First-principles data

Calculations on a lead-on-antimony substitution ($\mathrm{Pb_{Sb}}$) (next to 1 Au, 2 Pd and 1 Sb) in Pd$_{3}$AuSb$_{8}$ (space group R$\bar{3}$) (1 in 16) with GGA-PBEsol yield a density of states N(E) averaged over approximately E$_{F}$ ± 0.4 eV of 0.361 states/eV per atom.